DFT results

CoMgTl₂F₆ (space group Fm3̄m) was studied in r²SCAN+U, where its formation energy equals -2.6 eV atom⁻¹.
SiH2S (space group Pmmn) was studied in r²SCAN+rVV10, where its formation energy equals -0.3 eV atom⁻¹.